Computed values

Q: What does HSE06 give for Sr2ZrTiO6 (P4/mmm)?
A: The computed minimum vertical band gap is 3.647 eV.